Simulation summary

When tantalum cluster (n = 6) on a monolayer WSe₂ support (lowest form found, unreacted with the surface) is calculated with HSE06+D3(BJ)//r2SCAN+rVV10 (remark: the same calculation in r2SCAN+rVV10 missed its lab check), the mean adsorption energy per atom relative to free atoms (positive = exothermic) is 5.31 eV.
When wurtzite-structure Al₀.₆₇Sc₀.₃₃N containing 4.17 at.% zinc and 4.17 at.% hafnium relative to total cations (stress-free, one quasi-random Al28Sc16Hf2Zn2N48 cell, single domain) is calculated with r2SCAN (remark: the same calculation in r2SCAN+rVV10 missed its lab check), the 33 component of the piezoelectric strain tensor d is 25.3 pm/V, the 31 component of the piezoelectric strain tensor d is -9.1 pm/V, the 15 component of the piezoelectric strain tensor d is -2.4 pm/V and the effective d33,f of a film clamped by its substrate, along c is 13.06 pm/V.
When Si dangling bond back-bonded to two Si and one O near the SiO₂/Si(001) interface (1.2 Å into the Si from interface 1, total charge 0, reaction: Si-H → bare Si + H in a nearby bond) is calculated with RPBE (remark: one path at one site in one model; the same calculation in HSE06 missed its lab check), the activation barrier in the forward direction is 2.68 eV, the barrier height for the reverse reaction is 0.45 eV and the EFS − EIS is 2.23 eV.
We ran RPBE on r2SCAN geometries on the Si recoil in ordered Si₀.₅Ge₀.₅ [F4̄3m, no. 216] (bonded to 4 Ge, 144-atom cell at 0 K, kicked about 3° off [-1-1-1], 68° from pointing at a bonded neighbour, on a line that passes 2.1 Å from the Ge atom 4.1 Å ahead, one trajectory after a recoil of 9.95 eV) (remark: not checked against measurements) and found that its highest potential energy of any trajectory frame, referenced to the ideal crystal is 7.01 eV.
When GaP [F-43m] (in tension along [111], other stresses relaxed) is calculated with r2SCAN, the lateral strain in the [11̄0] direction at 15% elongation is -1.4 % and the lateral strain in the [11̄0] direction at 17.5% elongation is -1.3 %.
When the mean line of the regular Al atoms inside the amorphous Al2O3 in a stack of Al₂O₃ film on the In₀.₅Ga₀.₅As(110) substrate is calculated with PBEsol on HSE06 geometries (remark: one small model of the interface; the alloy is an ordered stand-in; the frozen core made Al's shifts 12% off in test molecules), the spread (standard deviation) of initial-state 2p core-level shifts among aluminum atoms is 0.32 eV.
When a Zn atom (bonded to 4 O; 3.00 Å from the defect) at an O vacancy (charge +2; the missing O was bonded to 3 In and 1 Ga; nearest metals In at 1.7 Å, Ga at 2.5 Å, In at 2.5 Å, In at 2.6 Å and Zn at 3.0 Å) in reduced-density amorphous InGaZnO₄ (ρ = 5.53 g cm⁻³) is calculated with HSE06 on r2SCAN geometries (remark: such values missed their lab check; a learned potential made the glass; includes a lasting rearrangement of the glass), the ⁶⁷Zn quadrupolar coupling constant C_Q is -19.9 MHz.
We ran r2SCAN on an oxygen-site vacancy (V_O) in wurtzite zinc oxide [P6₃mc, no. 186] (charge +2, atom: Zn with 3 O at 1.89 to 1.90 Å, 2.4 Å from the defect) and found that its ground-state Bader charge of Zn is 1.20 e and its Δq_Bader(Zn) relative to the pristine bulk is -0.07 e.